When NaPt2S3 (sodium platinum sulfide) (space group P63mc) is calculated with Meep, on r2SCAN with the gap of HSE06, the wire-grid polarizer extinction ratio at 193 nm is 48.1 dB and the wire-grid polarizer transmittance at 193 nm is 28 %.
We ran Meep, on r2SCAN with the gap of HSE06 on Sr6YGa(BO3)6 (space group R-3) and found that its wire-grid polarizer extinction ratio at 193 nm is -0.1 dB and its wire-grid polarizer transmittance at 193 nm is 96 %.
We ran Meep, on r2SCAN+rVV10 with the gap of HSE06 on SbOCl (space group R-3) and found that its wire-grid polarizer extinction ratio at 193 nm is 38.3 dB and its wire-grid polarizer transmittance at 193 nm is 27 %.
We ran Meep, on r2SCAN with the gap of HSE06 on Ag3PS4 (space group I-42m) (gap: HSE06, wavelength: 193, period: 100, width: 30, height: 150) and found that its wire-grid polarizer extinction ratio at 193 nm is 41.0 dB and its wire-grid polarizer transmittance at 193 nm is 28 %.
We ran Meep, on r2SCAN+rVV10 with the gap of HSE06 on Pb10Hf3Sn7O30 (lead hafnium tin oxide) (space group R3) and found that its wire-grid polarizer extinction ratio at 193 nm is 35.9 dB and its wire-grid polarizer transmittance at 193 nm is 20 %.
We ran Meep, on r2SCAN with the gap of HSE06 on BaSrRuH6 (barium strontium ruthenium hydride) (space group F-43m) and found that its wire-grid polarizer extinction ratio at 193 nm is 37.8 dB and its wire-grid polarizer transmittance at 193 nm is 21 %.
We ran Meep, on r2SCAN on CdZn3Mn4S8 (cadmium zinc manganese sulfide) (space group P-4) (gap: own, wavelength: 193, period: 100, width: 30, height: 150) and found that its wire-grid polarizer extinction ratio at 193 nm is 45.6 dB and its wire-grid polarizer transmittance at 193 nm is 28 %.
We ran Meep, on r2SCAN with the gap of HSE06 on 2H-SnS2 (space group P-3m1) and found that its wire-grid polarizer extinction ratio at 193 nm is 30.5 dB and its wire-grid polarizer transmittance at 193 nm is 26 %.
We ran Meep, on r2SCAN with the gap of HSE06 on BiScCl6 (bismuth scandium chloride) (space group C2) and found that its wire-grid polarizer extinction ratio at 193 nm is 48.2 dB and its wire-grid polarizer transmittance at 193 nm is 28 %.
When SrCa6Pd3O12 (strontium calcium palladium oxide) (space group C2) is calculated with Meep, on r2SCAN with the gap of HSE06, the wire-grid polarizer extinction ratio at 193 nm is 49.3 dB and the wire-grid polarizer transmittance at 193 nm is 27 %.
When Ba2OI2 (space group Ibam) is calculated with Meep, on r2SCAN+rVV10 with the gap of HSE06, the wire-grid polarizer extinction ratio at 193 nm is 23.4 dB and the wire-grid polarizer transmittance at 193 nm is 22 %.
When CaDyTiNbO4N2 (space group Pc) (gap: HSE06, wavelength: 193, period: 100, width: 30, height: 150) is calculated with Meep, on r2SCAN with the gap of HSE06, the wire-grid polarizer extinction ratio at 193 nm is 44.2 dB and the wire-grid polarizer transmittance at 193 nm is 28 %.
We ran Meep, on r2SCAN+D4 with the gap of HSE06 on Ac2HPO2 (space group Cmcm) and found that its wire-grid polarizer extinction ratio at 193 nm is 36.7 dB and its wire-grid polarizer transmittance at 193 nm is 24 %.
When Ba2OSe (space group Pmmn) (gap: G0W0, wavelength: 193, period: 100, width: 30, height: 150) is calculated with Meep, on r2SCAN+rVV10 with the gap of G₀W₀@r2SCAN, the wire-grid polarizer extinction ratio at 193 nm is 33.1 dB and the wire-grid polarizer transmittance at 193 nm is 25 %.
We ran Meep, on r2SCAN with the gap of HSE06 on Ca3GeN3 (space group R-3) and found that its wire-grid polarizer extinction ratio at 193 nm is 41.6 dB and its wire-grid polarizer transmittance at 193 nm is 28 %.
We ran Meep, on r2SCAN with the gap of HSE06 on LiCuFeSnS4 (space group I-4) and found that its wire-grid polarizer extinction ratio at 193 nm is 37.7 dB and its wire-grid polarizer transmittance at 193 nm is 24 %.